With DFT-r2SCAN, we obtain for amorphous W50Ir40Au10 (remark: a learned potential made the glass) a gravimetric density of 19.63 g/cm³, an average atomic coordination of 12.0, a bond length averaged over all bonds of 2.807 Å and a formation energy of 0.141 eV per atom.
Calculations on amorphous La95Ba5 oxide with r2SCAN with HSE06's shift (remark: a learned potential made the glass) yield a calculated optical band gap (Tauc) of 4.90 eV and a n at 633 nm of 2.073.